Simulation summary

According to DFT (r2SCAN), Mo-substituted ZnO (P63mc, Zn-site dopant fraction 6.25%, dopant concentration 2.6×10²¹ cm⁻³) (periodic array of neutral dopants, undoped r2SCAN lattice, site symmetry m, no SOC) (remark: not checked against measurements; another form is close in energy, and other methods may prefer it) has a share of the conduction band edge on Mo of 13 % and a spin splitting of the conduction band edge (minority minus majority) of 0.166 eV.